Computed values

compound & system & method & remark & ΔE_ads for the molecularly adsorbed state (negative = stable) [eV] \\
\hline
OH-terminated amorphous HfO2 (6.7 OH nm⁻²) & Hf(NO3)4 adsorbed on a full inhibitor layer of aniline (bound by aniline + OH* → C6H6N* + H2O; 4.2 per nm²), less one molecule per cell,, 1.19 nm² periodic slab model & rev-vdW-DF2//r²SCAN+rVV10 & not checked against measurements; one patch of a glass that a learned potential made & -0.62 \\
Si(100)-(2×1):OH,H (one pair per dimer, OH confined to one side of the dimer row) & MoCl5 adsorbed on a full inhibitor layer of (dimethylamino)trimethylsilane (bound by SiMe3(NMe2) + H* → SiC3H9* + C2H7N; 3.4 per nm²), less one molecule per cell,, 1.18 nm² periodic slab model & rev-vdW-DF2//r²SCAN+rVV10 & not checked against measurements; an electron may have moved between the precursor and the surface & -1.04 \\
bare W(110) slab & trichloro(cyclopentadienyl)hafnium adsorbed on a full inhibitor layer of aniline (bound by aniline → C6H6N* + ½ H2; 2.7 per nm²), 1.48 nm² periodic slab model & rev-vdW-DF2//r²SCAN+rVV10 & not checked against measurements & -0.66 \\
bare Ru(0001) slab & tetrakis(dimethylamido)hafnium adsorbed on a full inhibitor layer of 1,3-diisopropylimidazol-2-ylidene (bound by IiPr → C9H15N2* + ½ H2; 1.9 per nm²), 1.57 nm² periodic slab model & r²SCAN+rVV10 & not checked against measurements & -0.77 \\
α-cristobalite SiO2(101) with 4.9 Q³ silanols per nm² & tricarbonyl(trimethylenemethane)ruthenium adsorbed on a full inhibitor layer of (dimethylamino)trimethylsilane (bound by SiMe3(NMe2) + H* → SiC3H9* + C2H7N; 2.5 per nm²), less one molecule per cell,, 1.63 nm² periodic slab model & ωB97M-V//r²SCAN+rVV10 & not checked against measurements & -0.80 \\
bare Cu(111) slab & (ethylcyclopentadienyl)(pyrrolyl)ruthenium adsorbed on a full inhibitor layer of butanethiol (bound by BuSH → C4H9S* + ½ H2; 6.1 per nm²), 1.48 nm² periodic slab model & rev-vdW-DF2//r²SCAN+rVV10 & not checked against measurements & -0.37 \\
wurtzite-type CoO(0001) surface with a bridging OH coverage of 5.7 nm⁻² (model of the native oxide of Co) & HfCl4 adsorbed on a full inhibitor layer of (dimethylamino)trimethylsilane (bound by SiMe3(NMe2) + H* → SiC3H9* + C2H7N; 2.8 per nm²), 1.40 nm² periodic slab model & optB88-vdW//r²SCAN+rVV10 & not checked against measurements; this method nearly closes the oxide's gap & -0.45 \\
amorphous Al2O3 with 7.2 × 10¹⁴ F atoms/cm² & MoCl5 adsorbed on a full inhibitor layer of aniline (bound by aniline → aniline*; 0.9 per nm²), 1.11 nm² periodic slab model & rev-vdW-DF2//r²SCAN+rVV10 & not checked against measurements; includes a rearrangement of the surface; one patch of a glass that a learned potential made; the slab has a lower form & -0.80 \\
Mo(110) with a (2×1) array of threefold-coordinated O adatoms at a coverage of 0.5 ML & tricarbonyl(trimethylenemethane)ruthenium adsorbed on a full inhibitor layer of butanethiol (bound by BuSH → C4H9S* + ½ H2; 5.0 per nm²), 1.82 nm² periodic slab model & rev-vdW-DF2//r²SCAN+rVV10 & not checked against measurements & -0.48 \\
amorphous Si3N4 film surface with NH2 and NH site densities of 4.3 and 4.3 nm⁻², respectively & H2O adsorbed on a full inhibitor layer of octylphosphonic acid (bound by OctPO3H2 + NH2* → PC8H18O3* + NH3; 4.3 per nm²), 1.16 nm² periodic slab model & rev-vdW-DF2//r²SCAN+rVV10 & r2SCAN+rVV10 missed its lab check on layers' densities and losses; one patch of a glass that a learned potential made; the slab has a lower form & -0.07 \\
pristine TiN(100) & bis(ethylcyclopentadienyl)ruthenium adsorbed on a full inhibitor layer of 1-octanethiol (bound by OctSH → C8H17S* + ½ H2; 5.6 per nm²), less one molecule per cell,, 1.78 nm² periodic slab model & optB88-vdW//r²SCAN+rVV10 & not checked against measurements; the reference layer relaxed to a lower form & -0.79 \\
clean c-TaN(100), distorted & tetrakis(dimethylamido)hafnium adsorbed on a full inhibitor layer of ethanol (bound by EtOH → C2H5O* + ½ H2; 7.8 per nm²), 1.54 nm² periodic slab model & r²SCAN+rVV10 & not checked against measurements; its electronic state is in doubt; the ideal slab's distortion is peculiar to this cell & -0.58 \\